First-principles data

Formula & System & Functional & Calculated energy gap [eV] \\
\hline
rhombohedral CuLaO₃ & uniaxial strain ∥ [112̄0]: +2.4% & OFR2 & 0.0 \\
pyrochlore lutetium titanate & (001)-plane biaxial strain: +1%, cell clamped out of plane & DD-RSH-CAM+SOC & 5.4 \\